Computed values

- C6H4FeN3O4S in P-1: r2SCAN+rVV10 gap slope with pressure -90.5 meV/GPa, calculated gap slope with log volume 1.06 eV, calculated least direct gap slope with log volume 1.13 eV, log moment slope with log volume 0.79, hydrostatic bulk modulus 11.8 GPa
- EuZnSi in P6₃/mmc: DFT-r2SCAN mean Bader charge (Eu) 1.35 e, mean Bader charge (Zn) -0.27 e, mean Bader charge (Si) -1.08 e
- Zr₁₀C₉ in C2/c: DFT-r2SCAN mean Bader basin volume (Zr) 12.8 Å³, mean Bader basin volume (C) 14.9 Å³
- V3NiAl in P21/m: DFT-r2SCAN states at the Fermi level per eV per atom of its element (V 3d) 0.57, states at the Fermi level per eV per atom of its element (Ni 3d) 0.42, states at the Fermi level per eV per atom of its element (Al 3p) 0.13
- C₄H₁₁AuBIN₂ in P1̄: DFT-HSE06 calculated least direct gap 2.61 eV, calculated band gap with spin-orbit coupling 2.37 eV, calculated least direct gap with spin-orbit coupling 2.42 eV
- Ba₃BiP in P2₁/c: r2SCAN+rVV10 mean Bader charge (Ba) 1.24 e, mean Bader charge (Bi) -1.81 e, mean Bader charge (P) -1.91 e
- Hf₆AuSb₂ in P6̄2m: DFT-r2SCAN volume 21.4 Å³/atom
- Rb₂SrP₂O₆ in C2/m: DFT-r2SCAN quadrupole coupling size (Sr) 11.6 MHz, highest NQR line (Sr) 1.86 MHz, field gradient Vzz (P) -0.73 ×10²¹ V/m², field gradient's asymmetry (P) 0.21
- TiV₂PtN in P4/mmm: DFT-r2SCAN log moment slope with log volume 1.89, hydrostatic bulk modulus 218 GPa
- NaCaHCl₂ in P4/nmm: DFT-r2SCAN calculated band gap 4.53 eV
- Pt₃Cu₄Au₂ in C2/m: DFT-r2SCAN interband ε2 (3 eV) 10, interband ε2 (5 eV) 5.5
- ZrRuTe in F-43m: DFT-r2SCAN distance to the next valence band 0.00 eV
- VNi9Al2 in P4/mmm: DFT-r2SCAN plasma frequency 2.35 eV, rms Fermi velocity 2.12 ×10⁵ m/s, resistivity times mean free path 24.7 ×10⁻¹⁶ Ω m², lowest plasma frequency 1.96 eV, highest plasma frequency 2.53 eV, resistivity times mean free path along best axis 21.8 ×10⁻¹⁶ Ω m²
- CrPd2Pt5 in I4/mmm: DFT-r2SCAN states at the Fermi level 1.34 per eV per atom
- Cs₂RbPaO₄ in P2/m: DFT-r2SCAN mean Bader basin volume (Cs) 33.6 Å³, mean Bader basin volume (Rb) 25.0 Å³, mean Bader basin volume (Pa) 16.9 Å³, mean Bader basin volume (O) 16.6 Å³
- CmMnAsO in P4/nmm: DFT-r2SCAN electron density of states mass 4.8 m_e, effective density of conduction states at 300 K 2.7e+20 per cm³, distance to the next conduction band of its spin 0.05 eV, hole mass 0.61 m_e, hole density of states mass 1.9 m_e, effective density of valence states at 300 K 6.5e+19 per cm³
- FeCo₃ in P4/mmm: DFT-r2SCAN formation energy 0.00 eV/atom
- ScTaB₄ in Immm: DFT-r2SCAN width of hyperbolic range 0.00 eV, mean interband ε2 from 800 to 2500 nm 33
- Sc₄CS₃ in I4/mmm: DFT-r2SCAN shear modulus 80.2 GPa, Young's modulus 194 GPa, Poisson ratio 0.21, density 3.60 g/cm³, hydrostatic bulk modulus 111 GPa, universal anisotropy index 0.28
- Rb₃Ir₂H₉ in P6₃/mmc: r2SCAN shifted to the HSE06 gap refractive index at long wavelengths 1.79, electronic permittivity 3.20, refractive index at 589 nm 1.83, birefringence at long wavelengths 0.166, birefringence at 589 nm 0.187, Abbe number 24
- MgMn₅S₈ in I4̄m2: DFT-r2SCAN mean Bader basin volume (Mg) 6.3 Å³, mean Bader basin volume (Mn) 10.9 Å³, mean Bader basin volume (S) 25.7 Å³
- LiGaSnF6 in P312: DFT-r2SCAN electron mass (in the ab plane) 0.79 m_e, electron mass (along c) 0.63 m_e
- BeIBr in Ima2: r2SCAN + spin-orbit coupling valence spin splitting 7 meV, valence spin splitting coefficient α 0.11 eV Å, conduction spin splitting 22 meV
- Cu₃Zn₄Ga in Pmma: DFT-r2SCAN mean Bader charge (Cu) -0.15 e, mean Bader charge (Zn) 0.12 e, mean Bader charge (Ga) -0.02 e
- NiIr₂Zn₃ in Cmmm: DFT-r2SCAN electrons per atom (filled shells, Ni 3d) 9.0, band centre from the Fermi level (filled shells, Ni 3d) -1.32 eV, electrons per atom (filled shells, Ir 5d) 8.5, band centre from the Fermi level (filled shells, Ir 5d) -2.42 eV, electrons per atom (filled shells, Zn 3d) 10, band centre from the Fermi level (filled shells, Zn 3d) -6.96 eV
- CsTlCl3 in I4/m: r2SCAN+rVV10 electron effective mass 0.42 m_e
- Sr2Al7Si in P-4m2: DFT-r2SCAN mean interband ε2 from 800 to 2500 nm 24
- K₂CaThF₈ in I4̄m2: DFT-r2SCAN electron density of states mass 4.6 m_e, effective density of conduction states at 300 K 2.4e+20 per cm³, distance to the next conduction band 0.01 eV, hole mass 5.6 m_e, hole density of states mass 5.0 m_e, effective density of valence states at 300 K 2.8e+20 per cm³
- BaIrF₆ in R3̄: DFT-r2SCAN formation energy -2.66 eV/atom
- ScSbO₄ in P2₁/c: r2SCAN shifted to the HSE06 gap onset of direct absorption at 1 per μm 4.70 eV, calculated onset above band gap 0.61 eV, onset of direct absorption at 10 per μm 5.55 eV, direct absorption at 589 nm 0.00 per μm, efficiency of an ideal solar cell 0.5 μm thick by direct absorption 0.0 %
- Zr₂GaAl₂ in Fdd2: DFT-r2SCAN interband ε2 (0.5 eV) 55, interband ε2 (0.75 eV) 25, interband ε2 (1 eV) 26, interband ε2 (1.25 eV) 25, interband ε2 (1.5 eV) 24, interband ε2 (2 eV) 20
- LaAuO₃ in Pbcm: DFT-r2SCAN electrons per atom (filled shells, La 5d) 1.1, band centre from the valence band top (filled shells, La 5d) -2.88 eV, electrons per atom (filled shells, La 4f) 0.2, band centre from the valence band top (filled shells, La 4f) -1.66 eV, electrons per atom (filled shells, Au 5d) 8.7, band centre from the valence band top (filled shells, Au 5d) -4.03 eV